Computed values

RPBE gives Al at the Σ17 [001] (530) STGB in Mo (bcc) (number of solute atoms per unit GB area = 1.15 nm⁻²) (remark: the same calculation in r2SCAN missed its lab check) an E$_{seg}$ at the most stable site (reference: most stable site in bulk Mo, negative = bound) of -0.13 eV. RPBE//rev-vdW-DF2 gives the reaction HCOOH* → HCOO* + H* on Rh(211) precovered with 1.7 (Cp) per nm² (1.78 nm² cell) (remark: the search may have missed a lower arrangement of the layer; any barrier to entering the layer is left out) an E$_{TS}$ relative to the gas-phase reactant of 0.17 eV. rev-vdW-DF2 gives an ordered monolayer of the phosphonic acid C6H6F9O3P (R-PO(OH)2 → RPO3H* + ½ H2, R = 1H,1H,2H,2H-perfluorohexyl) on unmodified copper (100) (Γ = 2.63 molecules nm⁻², 1/cell) (remark: not checked against measurements) an average reaction energy per adsorbate (uncoated surface and gas as reference, negative = favourable) of -1.88 eV, a reaction energy per unit area relative to the uncoated surface and gas-phase molecules (negative = favorable) of -4.9 eV/nm² and a work function of the unfunctionalized surface of 4.81 eV. r2SCAN+rVV10 gives wurtzite Al$_{0.75}$Sc$_{0.25}$N alloyed with Mg and Hf at 4.17% and 4.17% of the cation sites, respectively (zero stress, single Al$_{32}$Sc$_{12}$Hf$_2$Mg$_2$N$_{48}$ SQS, lowest-energy unconstrained switching path found, 48 f.u. reversed) a volume per cation at the transition state of 23.22 Å3, a c/a ratio in the transition-state geometry of 1.525 and a calculated band gap (at the transition state) of 3.26 eV. HSE06 hybrid DFT gives the Cl$_{\mathrm{C}}$-B$_{\mathrm{C}}$ associate in 4H-silicon carbide (#186) (minimum-energy configuration at every charge state) (remark: not checked against measurements) a ΔE$_f$ (q = 0) at a hydrostatic volume change ΔV/V$_0$ = -1.5% of 361 meV, a ΔE$_f$ (q = 0) at a hydrostatic volume change ΔV/V$_0$ = +1.5% of -357 meV, a strain-induced shift in formation energy under -2% in-plane biaxial strain on (001), charge state q = 0 of 906 meV, a strain-induced shift in formation energy under +2% in-plane biaxial strain on (001), charge state q = 0 of -958 meV, an E$_{form}$(ε = -1%) − E$_{form}$(ε = 0), uniaxial σ ∥ [100], q = 0, lowest-energy orientation of 151 meV and an E$_{form}$(ε = +1%) − E$_{form}$(ε = 0), uniaxial σ ∥ [100], q = 0, lowest-energy orientation of -207 meV. harmonic transition-state theory on rev-vdW-DF2 predicts that the elementary step Co(CO)$_4$* → Co(CO)$_3$* + CO* over the Co/Si termination of CoSi(100) after deposition of 20.5 Co atoms per nm² (simulation cell of 1.17 nm² in the surface plane) (remark: this method missed its lab check on clean surfaces' barriers; an adsorbed state may be short-lived; it may split as it lands; may be too fast, as any rise to the separated fragments isn't counted) has a log10(k$_1$/s⁻¹), forward step, T = 200 °C of 12.4, a log10(k$_1$/s⁻¹), forward step, T = 300 °C of 12.5 and a log10(k$_1$/s⁻¹), forward step, T = 400 °C of 12.6. LAK on r2SCAN geometries gives an O atom (bonded to 2 In and 1 Ga at 1.83 to 2.14 Å) in a-InGaZnO (In:Ga:Zn = 2:3:1) (defect-free quenched configuration #5) (remark: such values missed their lab check; a learned potential made the glass) a ¹⁷O NMR quadrupolar coupling parameter C_Q of 3.77 MHz. r2SCAN on HSE06 geometries gives the N$_{\mathrm{B}}$-B$_{\mathrm{N}}$ associate in hexagonal boron nitride (defect charge -1, spin quantum number S = 1/2, quasi-C1 symmetry, lattice fixed at experiment) (remark: this charge is never the stable one) a net spin magnetization summed over all B sites of 0.90 electrons and a net spin magnetization summed over all N sites of 0.10 electrons. HSE06 hybrid DFT gives Co on Si's site in zinc-blende SiGe (F-43m) (an ordered alloy, charge -1, spin 1, about Cs symmetry, nucleus: Si with 4 Ge at 2.41 to 2.42 Å, 3.9 Å from the atom with the most spin, mean of 2 alike) (remark: rough, as it's sensitive to the k-mesh; the isotropic part lacks core polarization) a smallest-magnitude principal value of the ²⁹Si hyperfine tensor of -2.18 MHz, a middle principal silicon-29 HFC value by magnitude of -4.60 MHz and a silicon-29 hyperfine interaction along the principal axis of strongest coupling of -5.66 MHz. transition-state theory on rev-vdW-DF2 predicts that an isolated Sb adatom on clean, distorted cubic TaN(100) (remark: the same calculation in r2SCAN+rVV10 missed its lab check on barriers; a lower route may have been missed; a soft, vacancy-free slab, unlike the real crystal) has a single-path hopping rate in the most favorable direction at 25 °C of 270000 s⁻¹, a single-path hopping rate in the most favorable direction at 100 °C of 6e+06 s⁻¹, a single-path hopping rate in the most favorable direction at 250 °C of 2e+08 s⁻¹ and a single-path hopping rate in the most favorable direction at 400 °C of 1.4e+09 s⁻¹. r2SCAN on r2SCAN+rVV10 geometries predicts that a C atom (in C5H5; bonded to H and 2 C, and to Ge of the surface) of the adsorbed product of the step MgCp2 → Mg(C5H5)* + C5H5* on bare Ge(100) in the p(2×2) buckled-dimer reconstruction (coverage 0.78 × 10¹⁴ cm⁻²) (remark: the product may have lower forms) has a ground-state Bader charge of C of -0.24 e, a C Bader charge (core-hole state, incl. hole charge) of -1.25 e and a Bader electrons gained by the adsorbate upon core-hole creation (overestimates the charge transfer) of 0.46. HSE06//r2SCAN+rVV10 predicts that the reaction Br(g) → Br(surface) on initially bare InP(110), after adsorbing 8.2 Br per nm² (1.47 nm² cell) (remark: r2SCAN+rVV10 missed its lab check on metals; a rebuilt layer, which a real surface needn't reach) has a mean reaction energy between zero coverage and this coverage of -2.39 eV. r2SCAN+rVV10//rev-vdW-DF2 predicts that *Hf(NH$_2$)F$_3$ + *H → *Hf(NH$_2$)F$_2$ + *HF on the mixed Hf/N-terminated HfN(100) surface (remark: the same calculation in rev-vdW-DF2 missed its lab check; a lower path, on which other bonds change too, may exist; freeing the products takes more than this barrier; a much lower path may exist; the saddle is mainly another motion than the bond's breaking; a reactant or product has no intact minimum) has an activation energy relative to the separately adsorbed reactants of 3.41 eV. RPBE-D3//r2SCAN+rVV10 predicts that SiH(NMe2)3 adsorbed on Si(100)-(2×1), with one F on each dimer atom (molecular adsorption, coverage 0.85 nm⁻²) (remark: not checked against measurements) has an adsorption energy (negative if bound) of -0.43 eV. ωB97M-V/SMD//B3LYP-D4 with no outer waters gives the aqueous conversion of [Ru(HO2)3(H2O)3]⁺ (distorted octahedral, singlet, ligand bound by 3 O, protonated at O ×3) to [Ru(HO2)3(H2O)2]⁺ (trigonal bipyramidal, singlet, ligand bound by 3 O, protonated at O ×3) (balanced by liquid water; ligand, in any protonation state: peroxide) (remark: not checked against measurements; a structure keeps a stray imaginary mode) a ΔG° at 25 °C of 0.6 kJ mol⁻¹. optB88-vdW//rev-vdW-DF2 predicts that the elementary step CHC(O)CHCC* → CHCCHCC* + O* at the Al/Ru-terminated (110) surface of RuAl (remark: not checked against measurements) has a reaction energy relative to isolated adsorbed species, without coadsorbate interactions of -0.96 eV. PBEsol ΔSCF on HSE06 geometries gives a Si atom (bonded to 5 O at 1.61 to 1.96 Å; 1.3 Å into the amorphous SiO2 from the interface) in a stack of amorphous SiO2 on rutile SnO2(101) (remark: atoms' shifts narrowly missed their lab check; one small model of the interface; the frozen core made Si's shifts 12% too large in test molecules) a Si 2p CLS vs. mean BE inside a-SiO$_2$ of 0.07 eV, a Si 2p BE shift due to initial-state effects, relative to the average BE inside the a-SiO$_2$ layer of 0.58 eV and a Si 2p final-state shift vs. the mean BE inside the a-SiO$_2$ layer of -0.51 eV. LC-ωPBE-D3(BJ)/SMD//B3LYP-D4 predicts that Si(SiH$_3$)$_3$-SiH$_3$ + HF + H$_3$O⁺ (aqueous Si–Si cleavage, Si cluster model) (microsolvated by 3 additional H2O, c(preassociated etchant) = 1 mol/L, direct path without an adduct) (remark: this method missed its lab check) has a G$_{rel}$ of the reactant complex (RC) at 25 °C, with the infinitely separated reactants set to zero of 30.9 kJ mol⁻¹, a Gibbs energy at 25 °C of the activated complex (forming Si···F, breaking Si···Si, transfer of 3 H) minus that of the isolated reactants of 186.5 kJ mol⁻¹ and a Gibbs energy ΔG of the post-reactive complex relative to the reactants at infinite separation (25 °C) of -14.1 kJ mol⁻¹. DD-PBE0 on HSE06 geometries predicts that vanadium (V, which isn't a vacancy) on Si's site in Si2N2O (Cmc21) (charge -2, spin 3/2, about C1 symmetry, nucleus: Si with 1 O at 1.63 Å and 3 N at 1.63 to 1.75 Å, 3.06 Å from the atom with the most spin) (remark: the isotropic part lacks core polarization) has a ²⁹Si Fermi contact term of -8.34 MHz and a silicon-29 dipolar hyperfine coupling constant (A∥ − A$_{iso}$)/2 of 0.47 MHz. HSE06 on r2SCAN geometries gives a Zn atom (bonded to 4 O; 3.47 Å from the defect) at interstitial H (charge +1; as a hydroxyl; nearest metals Ga at 2.5 Å, Zn at 2.6 Å, Zn at 2.9 Å, Zn at 2.9 Å and Zn at 3.0 Å) in gallium zinc oxide (amorphous, 1 Ga per 5 Zn) (remark: such values missed their lab check; a learned potential made the glass) a ⁶⁷Zn quadrupolar coupling constant C_Q of 22.5 MHz. harmonic transition-state theory on rev-vdW-DF2 gives the reaction HCOOH* → HCOO* + H* on Ru(0001) precovered with 1.9 (MeCp) per nm² (1.59 nm² cell) (remark: this method missed its lab check on clean surfaces' barriers) a log10(k$_1$/s⁻¹), forward step, T = 200 °C of 12.0, a log10(k$_1$/s⁻¹), forward step, T = 300 °C of 12.3, a log10(k$_1$/s⁻¹), forward step, T = 400 °C of 12.4 and a log10 of the backward rate constant in site⁻¹ s⁻¹ at 300 °C and unit coverages of 0.0. HSE06 hybrid DFT predicts that an In vacancy near the interface of Al2O3 on In-terminated InP(001) (9.4 Å into the InP from interface 2, the lower cation-terminated (001) face of InP against Al2O3, at a site bonded to 4 P) (remark: one site in one model; the defect moves or rebonds away from this site; this method missed its lab check; includes rebonding) has an offset ΔQ of the potential energy minima in the configuration coordinate diagram, +1/-3 of 18.0 amu^½ Å. ωB97M-V/C-PCM//B3LYP-D4 gives the reaction in which HF$_2$⁻ cleaves the B–O bond of the borosilicate glass model fragment B(OH)$_2$-OSi(OH)$_3$ in an aqueous medium (6 extra explicit H2O, [etchant] = 1 M, associative pathway) (remark: this method missed its lab check) a Gibbs free energy barrier at 25 °C (largest rise from the reactants or any preceding minimum) of 38.5 kJ mol⁻¹ and a log₁₀(k$_{TST}$/s⁻¹) per bond (25 °C, [etchant] = 1 M) of 6.1. r2SCAN+rVV10 predicts that antipolar orthorhombic (Pbca) HfO2 with Y on 12.5% of the cation sites and compensating vacancies on 3.12% of the O sites (clamped to the polar phase's (111) plane at -2% biaxial strain, in its own lowest orientation, one quasi-random Hf28Y4O62 cell) has a mean Bader charge on Y atoms of 2.25 e, a mean Bader charge on Hf atoms of 2.72 e and a mean Bader charge on O atoms of -1.37 e.